First-principles data

According to PBEsol on r²SCAN geometries, palladium on a zirconium site at a coherent twin boundary on (111) passing through the cation plane in zirconium mononitride (ZrN) in Fm-3m, No. 225 (remark: not checked against measurements; the reference site may not be converged; a lower structure may be missing) has a segregation energy at the site closest to the fault plane (negative = bound) of -0.010 eV and a segregation energy on the site near the fault that is lowest in r2SCAN but not in this method, negative if bound of 0.134 eV.